Computed values

Compound, Space group, System, Theory, Remark, Result
rearranged bare C54-TiSi2(001) carrying 15.3 adsorbed N per nm², -, A = 1.57 nm² per surface cell, r2SCAN+rVV10, "a rebuilt layer, which a real surface needn't reach; from a provisional projection", "mean ICOHP of the intact back bonds to Si, Ti before the modification (surface Ti bonded to 1 N of the added atoms) -1.57 eV; mean ICOHP of the intact back bonds to Si, Ti after the modification (surface Ti bonded to 1 N of the added atoms) -1.49 eV"
bare Cu(111) slab, -, "Cl atom (in Cl3Mo; bonded to Mo, and to Cu of the surface; one of 2 alike) of the adsorbed product of the step MoCl4* → MoCl3* + Cl* (earlier: MoCl5 dissociates at its bond to Cl), adsorbed at an areal density of 1.14/nm²", RPBE ΔSCF on r2SCAN+rVV10 geometries, "its lab check passed, but had no case like this; the product may have lower forms", "core-level Cl 2p3/2 binding energy (from the Fermi level, calibrated to one measured line) 198.49 eV"
reaction Ni(CH2CHCH2)(Cp)* → Ni(Cp)* + CH2CHCH2* on Ni-terminated δ-Ni2Si(100) (axes b < a < c) precovered with 1.9 CH2CHCH2 per nm², -, lateral cell area: 1.05 nm², RPBE//rev-vdW-DF2, "the layer rearranges into a higher form than its reference, and a lower one may exist; an adsorbate's ring lies on the surface, and has nearly left its metal; no saddle was found on the path; the reactant is unbound in this method, so this means little", energy of the proposed path's top above the adsorbed reactant 0.35 eV
bilayer of HfSSe (S-Hf-Se from the bottom) on HfSSe (Se-Hf-S from the bottom) in AcB CbA stacking, -, "stacking listed bottom to top, anions in uppercase", HSE06 on r2SCAN+rVV10 geometries, not checked against measurements, valence band maximum relative to the vacuum above (at Γ) -6.354 eV; share of the valence band maximum on layer 1 from the bottom 50 %; share of the valence band maximum on layer 2 from the bottom 50 %; conduction band minimum relative to the vacuum above (at M) -4.989 eV; share of the conduction band minimum on layer 1 from the bottom 50 %; share of the conduction band minimum on layer 2 from the bottom 50 %
β-Ga2O3, #12, "Zn-Li pair (Zn_{Ga}–Li_{i}), charge +1, spin 1/2, on the Ga site with 4 O at a mean 1.84 Å, about C1 symmetry, nucleus: Ga with 4 O at 1.82 to 1.88 Å, 3.12 Å from the atom with the most spin", PBEsol on HSE06 geometries, the isotropic part lacks core polarization, isotropic ⁶⁹Ga hyperfine coupling a -31.9 MHz; axial ⁶⁹Ga hyperfine coupling b (A∥ = a + 2b) 0.88 MHz
In-Ga-O in the amorphous phase (In:Ga at. ratio 1:5), -, "mean spectrum of 8 random O atoms, undefected host, quenched structure no. 1, broadening width 1 eV, energies corrected to reproduce the experimental peak in ZnO", r2SCAN with a full core hole, such values missed their lab check; a learned potential made the glass, onset of the O K-edge absorption (where the cross-section reaches 0.25 Mb) 532.64 eV; centroid of the O K-edge absorption (over 528 to 548 eV) 538.94 eV; peak energy of the O K-edge absorption (1st of 2 peaks) 534.7 eV; peak energy of the O K-edge absorption (2nd of 2 peaks) 538.8 eV
amorphous In-Ga-Zn oxide (In:Ga:Zn = 2:1:3), -, "In atom (bonded to 6 O; 3.84 Å from the defect) at interstitial H (charge +1; as a hydroxyl; nearest metals In at 2.5 Å, Zn at 2.6 Å, In at 2.6 Å, Zn at 2.7 Å and Zn at 2.8 Å)", HSE06 on r2SCAN geometries, "such values missed their lab check, which had only other elements; a learned potential made the glass", quadrupole coupling C_Q of ¹¹⁵In 195 MHz
N diffusion along the coincidence interface of Rh(111) with N-terminated wurtzite AlN(000-1), -, "4:3 supercell match, relative rotation 30°, with the strain (-0.1% and -0.1%) applied to AlN", r²SCAN, this method missed its lab check; an idealized interface, segregation energy from its most stable site in bulk Rh (negative if bound) -0.63 eV
dried a-SiO2 slab with a free OH coverage of 1.4 nm⁻² and strained Si exposed at the surface, -, "C atom (bonded to 3 H and C; one of 4 alike) of intact adsorbed SiH3(NiPr2), adsorbed at an areal density of 0.69/nm²", PBEsol ΔSCF on r2SCAN+rVV10 geometries, "not checked against measurements; one small patch, and a learned potential made the glass; the surface is metastable, as it has a lower form; at best metastable, as a reacted form is lower", core-level C 1s binding-energy shift (relative to C bonded to 3 H and C in gaseous SiH3(NiPr2)) 0.15 eV
bilayer of α-In2Se3-type In2S3 (fourfold side down) on α-In2Se3-type In2S3 (fourfold side up) sliding from AcBbA BcCaB to AcBbA CaAbC stacking, -, "-4% in-plane biaxial strain, sites labeled bottom to top, uppercase for anions and lowercase for cations", LDA, not checked against measurements, 2D elastic constant C11 of one layer 104.7 N/m; 2D elastic constant C12 of one layer 46.0 N/m
bare Ta(110), -, "N atom (bonded to H and 2 Si, and to Ta of the surface) of intact adsorbed SiMe3(NHSiMe3), coverage 0.81 per nm²", PBEsol ΔSCF on r2SCAN+rVV10 geometries, "its lab check passed, but had no case like this", "core-level N 1s binding energy (from the Fermi level, calibrated to one measured line) 398.92 eV"
nitrided SiO2 on the polar faces of 4H-SiC, -, C atom (bonded to 2 H at 1.09 Å and 2 Si at 1.93 to 1.97 Å; bonded to the added H; 1.3 Å into the amorphous SiO2 from the interface at the Si face (0001) of 4H-SiC) at interstitial H (charge 0; spin moment 1 μB; 1.5 Å into the amorphous SiO2 from the interface at the Si face (0001) of 4H-SiC) in a stack, PBEsol ΔSCF on HSE06 geometries, atoms' shifts narrowly missed their lab check; one small model of the interface; includes a wider rearrangement of the stack; atoms move off their sites; includes this model's interface dipole, initial-state part of the C 1s shift (relative to the mean line inside the 4H-SiC without the defect) -0.25 eV; final-state (screening) part of the C 1s shift (relative to the mean line inside the 4H-SiC without the defect) 0.62 eV